First-principles data

We ran r2SCAN+rVV10 on CuTe (P-3m1) and found that its ⟨V<sub>Bader</sub>⟩(Cu) is 13.8 Å^3 and its ⟨V<sub>Bader</sub>⟩(Te) is 33.2 Å^3.
When Tl<sub>2</sub>Au<sub>2</sub>PuSe<sub>4</sub> (C2/m, #12) is calculated with r2SCAN+rVV10, the ⟨V<sub>Bader</sub>⟩(Tl) is 29.1 Å^3, the ⟨V<sub>Bader</sub>⟩(Au) is 21.7 Å^3, the ⟨V<sub>Bader</sub>⟩(Pu) is 19.4 Å^3 and the ⟨V<sub>Bader</sub>⟩(Se) is 27.4 Å^3.
We ran r²SCAN on La<sub>4</sub>Al<sub>2</sub>O<sub>9</sub> (P2<sub>1</sub>/c, #14) and found that its ⟨V<sub>Bader</sub>⟩(La) is 19.2 Å^3, its ⟨V<sub>Bader</sub>⟩(Al) is 3.6 Å^3 and its ⟨V<sub>Bader</sub>⟩(O) is 17.0 Å^3.
When Ti<sub>3</sub>Au<sub>2</sub>Al<sub>3</sub> (Pmmm, #47) is calculated with r²SCAN, the ⟨V<sub>Bader</sub>⟩(Ti) is 11.6 Å^3, the ⟨V<sub>Bader</sub>⟩(Au) is 27.4 Å^3 and the ⟨V<sub>Bader</sub>⟩(Al) is 13.0 Å^3.
When Rh<sub>6</sub>IrPd (C2/m, #12) is calculated with r²SCAN, the ⟨V<sub>Bader</sub>⟩(Rh) is 13.7 Å^3, the ⟨V<sub>Bader</sub>⟩(Ir) is 15.1 Å^3 and the ⟨V<sub>Bader</sub>⟩(Pd) is 14.0 Å^3.
When Rb2KScBr6 (P21/c) is calculated with r2SCAN+rVV10, the ⟨V<sub>Bader</sub>⟩(Rb) is 29.3 Å^3, the ⟨V<sub>Bader</sub>⟩(K) is 20.7 Å^3, the ⟨V<sub>Bader</sub>⟩(Sc) is 10.3 Å^3 and the ⟨V<sub>Bader</sub>⟩(Br) is 42.3 Å^3.
We ran r²SCAN on Sr<sub>2</sub>Cu<sub>4</sub>Ga<sub>3</sub>Sn (P-4m2, #115) and found that its ⟨V<sub>Bader</sub>⟩(Sr) is 18.6 Å^3, its ⟨V<sub>Bader</sub>⟩(Cu) is 18.2 Å^3, its ⟨V<sub>Bader</sub>⟩(Ga) is 20.1 Å^3 and its ⟨V<sub>Bader</sub>⟩(Sn) is 25.0 Å^3.
We ran r²SCAN on Al<sub>2</sub>(HPO<sub>3</sub>)<sub>3</sub> (P6<sub>3</sub>/m, #176) and found that its ⟨V<sub>Bader</sub>⟩(Al) is 3.2 Å^3, its ⟨V<sub>Bader</sub>⟩(H) is 10.7 Å^3, its ⟨V<sub>Bader</sub>⟩(P) is 3.5 Å^3 and its ⟨V<sub>Bader</sub>⟩(O) is 15.4 Å^3.
We ran r2SCAN+U on Na5Np3O12 (P-62m) and found that its ⟨V<sub>Bader</sub>⟩(Na) is 8.4 Å^3, its ⟨V<sub>Bader</sub>⟩(Np) is 14.4 Å^3 and its ⟨V<sub>Bader</sub>⟩(O) is 15.7 Å^3.
When CaCoP (C2/m, #12) is calculated with r²SCAN, the ⟨V<sub>Bader</sub>⟩(Ca) is 14.2 Å^3, the ⟨V<sub>Bader</sub>⟩(Co) is 16.0 Å^3 and the ⟨V<sub>Bader</sub>⟩(P) is 24.8 Å^3.
When BaSr<sub>7</sub>Ti<sub>8</sub>O<sub>24</sub> (Pm-3m, #221) is calculated with r²SCAN, the ⟨V<sub>Bader</sub>⟩(Ba) is 19.9 Å^3, the ⟨V<sub>Bader</sub>⟩(Sr) is 15.5 Å^3, the ⟨V<sub>Bader</sub>⟩(Ti) is 6.7 Å^3 and the ⟨V<sub>Bader</sub>⟩(O) is 12.5 Å^3.
We ran r²SCAN on Zn<sub>2</sub>Ga<sub>2</sub>O<sub>5</sub> (R3m, #160) and found that its ⟨V<sub>Bader</sub>⟩(Zn) is 10.1 Å^3, its ⟨V<sub>Bader</sub>⟩(Ga) is 7.8 Å^3 and its ⟨V<sub>Bader</sub>⟩(O) is 12.4 Å^3.
When KSb<sub>2</sub>O<sub>4</sub>(PO<sub>4</sub>) (C2/c, #15) is calculated with r²SCAN, the ⟨V<sub>Bader</sub>⟩(K) is 21.2 Å^3, the ⟨V<sub>Bader</sub>⟩(Sb) is 8.9 Å^3, the ⟨V<sub>Bader</sub>⟩(P) is 2.7 Å^3 and the ⟨V<sub>Bader</sub>⟩(O) is 15.2 Å^3.
We ran r²SCAN on TlFeS<sub>2</sub> (C2/m, #12) and found that its ⟨V<sub>Bader</sub>⟩(Tl) is 30.4 Å^3, its ⟨V<sub>Bader</sub>⟩(Fe) is 11.2 Å^3 and its ⟨V<sub>Bader</sub>⟩(S) is 28.3 Å^3.
We ran r²SCAN on ordered In<sub>0.75</sub>Ga<sub>0.25</sub> (Imm2, #44) and found that its ⟨V<sub>Bader</sub>⟩(In) is 25.6 Å^3 and its ⟨V<sub>Bader</sub>⟩(Ga) is 21.8 Å^3.
When Y<sub>2</sub>RhIr<sub>3</sub>Si<sub>4</sub> (P-4m2, #115) is calculated with r²SCAN, the ⟨V<sub>Bader</sub>⟩(Y) is 14.4 Å^3, the ⟨V<sub>Bader</sub>⟩(Rh) is 18.5 Å^3, the ⟨V<sub>Bader</sub>⟩(Ir) is 21.9 Å^3 and the ⟨V<sub>Bader</sub>⟩(Si) is 12.6 Å^3.
We ran r²SCAN on Sc3Ni2Al (Fd-3m) and found that its ⟨V<sub>Bader</sub>⟩(Sc) is 13.4 Å^3, its ⟨V<sub>Bader</sub>⟩(Ni) is 22.4 Å^3 and its ⟨V<sub>Bader</sub>⟩(Al) is 10.6 Å^3.
When Cr<sub>8</sub>Co (I4/mmm, #139) is calculated with r²SCAN, the ⟨V<sub>Bader</sub>⟩(Cr) is 12.5 Å^3 and the ⟨V<sub>Bader</sub>⟩(Co) is 13.8 Å^3.
We ran r²SCAN on La4MgIn12 (Im-3m) and found that its ⟨V<sub>Bader</sub>⟩(La) is 24.9 Å^3, its ⟨V<sub>Bader</sub>⟩(Mg) is 7.7 Å^3 and its ⟨V<sub>Bader</sub>⟩(In) is 29.2 Å^3.
We ran r²SCAN on La<sub>4</sub>Pt<sub>2</sub>Au<sub>3</sub> (P-3m1, #164) and found that its ⟨V<sub>Bader</sub>⟩(La) is 21.7 Å^3, its ⟨V<sub>Bader</sub>⟩(Pt) is 28.7 Å^3 and its ⟨V<sub>Bader</sub>⟩(Au) is 26.2 Å^3.
When Sr<sub>2</sub>ZnO<sub>3</sub> (Immm, #71) is calculated with r²SCAN, the ⟨V<sub>Bader</sub>⟩(Sr) is 16.4 Å^3, the ⟨V<sub>Bader</sub>⟩(Zn) is 12.2 Å^3 and the ⟨V<sub>Bader</sub>⟩(O) is 14.8 Å^3.
We ran r²SCAN on Ca<sub>3</sub>UO<sub>6</sub> (P2<sub>1</sub>/c, #14) and found that its ⟨V<sub>Bader</sub>⟩(Ca) is 12.0 Å^3, its ⟨V<sub>Bader</sub>⟩(U) is 14.0 Å^3 and its ⟨V<sub>Bader</sub>⟩(O) is 15.2 Å^3.
We ran r2SCAN+rVV10 on C<sub>16</sub>H<sub>38</sub>N<sub>4</sub>O<sub>4</sub> (P-1, #2) and found that its ⟨V<sub>Bader</sub>⟩(C) is 7.5 Å^3, its ⟨V<sub>Bader</sub>⟩(H) is 5.6 Å^3, its ⟨V<sub>Bader</sub>⟩(O) is 16.0 Å^3 and its ⟨V<sub>Bader</sub>⟩(N) is 16.7 Å^3.
We ran r2SCAN+rVV10 on Y<sub>2</sub>ScTe<sub>4</sub> (C2/m, #12) and found that its ⟨V<sub>Bader</sub>⟩(Y) is 16.5 Å^3, its ⟨V<sub>Bader</sub>⟩(Sc) is 12.7 Å^3 and its ⟨V<sub>Bader</sub>⟩(Te) is 43.9 Å^3.